DFT results

| compound | symmetry | functional | average volume per atom [Å3/atom] |
|---|---|---|---|
| orthorhombic MgCd2Y3Au2Ag | Ama2 | r2SCAN+rVV10 | 22.3 |
| triclinic CuAgAs2O4 | P1 | MACE-MPA-0 (machine-learned potential) | 16.9 |